DFT-r2SCAN gives an O atom (bonded to 2 In and 2 Zn; 3.53 Å from the defect) at an O vacancy holding one H (charge +1; as H on metal; the missing O was bonded to 1 In, 1 Ga and 1 Zn; nearest metals Ga at 1.8 Å, Zn at 1.9 Å, In at 2.2 Å, Zn at 3.2 Å and Ga at 3.2 Å) in melt-quenched amorphous InGaZnO<sub>4</sub> (quench rate 270 K/ps) (remark: not checked against measurements; a learned potential made the glass; without the cell's charged background, about 0.2 eV higher per unit of positive charge; with the core hole its sign may differ) an initial-state ΔBE(O 1s) vs. the O mean in the defect-free film of -0.04 eV and an O 1s binding energy shift in the initial-state approximation, relative to the same atom without the defect of 0.04 eV.

DFT-PBEsol predicts that a periodic (001) heterostructure of alternating B1-phase MgO and BeO layers (repeat unit of 3 then 1 cation layers, unstressed, symmetry P21, pseudocubic cell with b ≥ a) (remark: not checked against measurements; functionals give different space groups) has an a-axis lattice constant of 4.238 Å, a b of 4.244 Å, a c lattice parameter of 4.018 Å, a volume per formula unit of 18.07 Å³ and a largest cell-angle deviation Δθ<sub>max</sub> from 90° of 0.7 °.

r2SCAN-D4//PBE0-D3(BJ) gives the gas-phase reaction PH2(OSiMe3) → PH + SiMe3(OH) (remark: not checked against measurements) a molar enthalpy of reaction, Δ_rH_m, at 298 K of 208.0 kJ mol⁻¹.

r2SCAN+rVV10 predicts that a surface O atom (bonded to 2 Zn, and to Ga of the adsorbate; 0.2 Å above the adsorbate-free surface's top heavy atom) beside the adsorbed product of the step O-GaEt2* + H2O → O-GaEt(OH)* + C2H6 (earlier: GaEt3 binds at O-H and loses Et as C2H6) on hydroxylated wurtzite ZnO(0001), with 5.6 bridging OH per nm² (coverage 0.92 per nm²) (remark: the slab has an unscreened polarization field; the product may have lower forms) has a smallest bonded O–Zn distance of 1.96 Å, a distance from O to its farthest bonded Zn neighbor of 2.12 Å and a bond length between surface O and adsorbate Ga of 1.81 Å.

r2SCAN+rVV10 predicts that one Hf atom on free-standing graphene with a divacancy whose 4 rim atoms are alternately substituted by N and O (saddle-point geometry for through-sheet diffusion) (remark: the spin state depends on the k-mesh) has a m<sub>Hirshfeld</sub>(Hf) of 0.87 μB and a total magnetic moment of 1 μB.

r2SCAN-D4//ωB97X-D3(BJ) gives the electron-impact fragmentation of MoF<sub>2</sub>Cl<sub>4</sub> gas into the cation MoFCl<sub>4</sub>⁺ and the atomic anion F⁻ (remark: not checked against measurements) a 0 K thermochemical limit for the reaction of 9.06 eV.

ωB97M-V without VV10//ωB97X-D3(BJ) predicts that gaseous PH(tBu) (name: (tert-butyl)hydridophosphorus) (remark: not checked against measurements) has an orientationally averaged static electronic polarizability of 11.8 Å³.

RPBE//rev-vdW-DF2 predicts that N(CH<sub>3</sub>)<sub>3</sub> loss from AlH<sub>3</sub>(N(CH<sub>3</sub>)<sub>3</sub>)* to give AlH<sub>3</sub>* + N(CH<sub>3</sub>)<sub>3</sub>* on RuAl(100) (Al-terminated) (remark: this method puts whole depositions too far uphill) has an energy change of the surface reaction, each species adsorbed on its own of 0.17 eV.

ωB97M-V//ωB97X-D3(BJ) gives the gas-phase dissociative ionization e⁻ + TiCpH → TiH + Cp⁺ + 2 e⁻ (remark: not checked against measurements; unsure, as CCSD(T) disagrees) a 0 K thermochemical limit for the reaction of 12.69 eV.

HSE06 on r2SCAN+rVV10 geometries predicts that bilayer 3R-MoS<sub>2</sub> with stacking sequence AbA-BcB from bottom to top (1 GPa pressure applied perpendicular to the layers, first letter is the lowest site, anion sites in capitals) (remark: not checked against measurements) has a VB splitting at K (top two bands) of 71 meV and a site-averaged interlayer electrostatic potential difference φ<sub>upper</sub> − φ<sub>lower</sub> of -63.3 mV.

HSE06 (relaxed in HSE06) + transition-state theory with r2SCAN prefactors predicts that H interstitial in amorphous In-Ga-Zn-O (In:Ga:Zn = 3:2:1) (per-site values, averaged) (remark: a learned potential made the glass; not checked against measurements; in r2SCAN it would probably ionise first at some sites) has an order of magnitude (log10) of the per-second rate of the lowest-barrier H hop among the metals at 100 °C, charge state -1 of 3.0, an order of magnitude (log10) of the per-second rate of the lowest-barrier H hop among the metals at 250 °C, charge state -1 of 5.8 and an order of magnitude (log10) of the per-second rate of the lowest-barrier H hop among the metals at 400 °C, charge state -1 of 7.4.

ωB97M-V//ωB97X-D3(BJ) predicts that gaseous NiPr2 (name: diisopropylaminyl radical) (remark: not checked against measurements) has a vertical ionization energy of 8.64 eV, an adiabatic ionization energy (rearranged cation) of 5.09 eV, a vertical electron affinity of 0.46 eV and a vertical detachment energy of the anion of 0.86 eV.

PBE0-D3(BJ)//ωB97X-D3(BJ) predicts that the gas-phase dissociative ionization e⁻ + tBuNH2 → (CH3)2CNH2⁺ + CH3 + 2 e⁻ (parent molecule: tert-butylamine) has a 0 K thermochemical limit for the reaction of 8.57 eV.

DFT-PBEsol gives wurtzite Al0.67Sc0.33N with Y on 2.08% of the cation sites (stress-free, one quasi-random Al31Sc16YN48 cell) (remark: the same calculation in r2SCAN+rVV10 missed its lab check) a piezoelectric coupling coefficient k<sub>t</sub>^2 of 24.8 %.

CCSD(T)//ωB97X-D3(BJ) gives the gas-phase dissociative ionization e⁻ + In(NCO)2 → In(NCO) + NCO⁺ + 2 e⁻ (remark: not checked against measurements) a 0 K thermochemical limit for the reaction of 13.36 eV.

HSE06 on r2SCAN geometries predicts that an O atom (bonded to 3 Ga; 2.49 Å from the defect) at an O vacancy holding two H (charge +2; as one H on metal and a hydroxyl; the missing O was bonded to 1 In and 2 Ga; nearest metals Ga at 1.6 Å, Ga at 2.0 Å, In at 2.6 Å, Ga at 3.2 Å and Ga at 3.3 Å) in a-InGaZnO (In:Ga:Zn = 1:4:1) (remark: such values missed their lab check; a learned potential made the glass) has a nuclear quadrupole coupling constant C_Q of ¹⁷O of 6.21 MHz.

rev-vdW-DF2 predicts that CH<sub>3</sub>CH<sub>2</sub>CH<sub>2</sub>CH<sub>3</sub> on W(110) (remark: this method missed its lab check on binding energies) has a Gibbs adsorption energy within the harmonic approximation at 200 °C and 10 Pa of 0.64 eV, a Gibbs adsorption energy within the harmonic approximation at 300 °C and 10 Pa of 0.87 eV and a Gibbs adsorption energy within the harmonic approximation at 400 °C and 10 Pa of 1.10 eV.

DFT-HSE06 gives an Al-site vacancy in zinc-blende AlAs (minimum-energy configuration at every charge state) (remark: the spin is unsure; not checked against measurements) a defect relaxation volume for q = 0 of -5.0 Å³, a strain derivative of the formation energy in charge state 0 under tensile biaxial strain in the (001) plane of 25 meV/% and a strain coefficient of the formation energy for uniaxial stress along [110], tension positive, charge state q = 0 of 12 meV/%.

r2SCAN+rVV10//rev-vdW-DF2 gives O<sub>2</sub> on O-precovered Rh(111) (6.0 O/nm²) (supercell area of 1.01 nm²) (remark: the same calculation in rev-vdW-DF2 missed its lab check on clean surfaces; the slab's lower magnetic state isn't used) an adsorbate binding energy (negative = attractive) of -1.39 eV.

r2SCAN+rVV10 on rescaled rev-vdW-DF2 geometries gives substitutional F at the Ti site 1.8 Å below the Si-terminated C54-TiSi<sub>2</sub>(111) surface (unit cell with a < b < c, F leaves the site during geometry optimization) (remark: the same calculation in rev-vdW-DF2 missed its lab check on pure metals; the clean surface is partly reconstructed; metastable, as the impurity lies lower away from the site) a reaction energy for substituting F for Ti, consuming HF(g) and yielding ½ H<sub>2</sub>(g) and Ti(s) of 2.93 eV and an E<sub>seg</sub> (vs. equivalent site 4.7 Å deep, negative when this site is preferred) of -1.63 eV.

r2SCAN+rVV10 predicts that Ir_5 cluster supported on a MoTe<sub>2</sub> monolayer (no reaction with the surface) (remark: this method missed its lab check; the flat form isn't level) has an energy of the heaped or upright form less the flat-lying form of -1.29 eV.

DFT-HSE06 gives C on Si's site near the interface of SiO2 on 4H-SiC(1-100) (1.1 Å into the 4H-SiC from interface 1, at a site bonded to 3 C + 1 O) (remark: one site in one model; one charge is only metastable; this method missed its lab check) a -1/-2 trap level above the valence band edge of 4H-SiC of 3.34 eV, a (-1/-2) level below E<sub>C</sub> of 4H-SiC of -0.21 eV, a defect level (-1/-2) above E<sub>V</sub> of a-SiO<sub>2</sub> of 5.49 eV and a CTL (-1/-2) depth below the a-SiO<sub>2</sub> CBM of 1.98 eV.

PBEsol on r2SCAN+rVV10 geometries gives a polar o-phase (Pca21) ZrO<sub>2</sub> (001) film with 5 layers of metal ions and vacuum on both sides (polar axis [001], no adsorbates, faces labeled by the initial (as-cut) polarization direction) (remark: not checked against measurements; the film left that phase as it relaxed, and what it became depends on the search) a slab energy in excess of the bulk crystal divided by the total area of both surfaces of 1.712 J/m2, an E<sub>rel</sub> (reference: bulk monoclinic P21/c) of 622.6 meV per cation and a vacuum level on the side the polarization points toward minus that on the opposite side of -0.20 eV.

scalar-relativistic ωB97M-V predicts that the manganese–thallium neutral-atom pair in isolation (lowest-lying state found, measured from the free-atom dissociation limit) (remark: not checked against measurements; lacks spin-orbit coupling, which matters here) has an interatomic potential energy U(r) at r = 1 Å of 183.2 eV, an interatomic potential energy U(r) at r = 1.1 Å of 121.4 eV, an interatomic potential energy U(r) at r = 1.2 Å of 81.79 eV, an interatomic potential energy U(r) at r = 1.3 Å of 55.44 eV, an interatomic potential energy U(r) at r = 1.4 Å of 37.66 eV and an interatomic potential energy U(r) at r = 1.5 Å of 25.30 eV.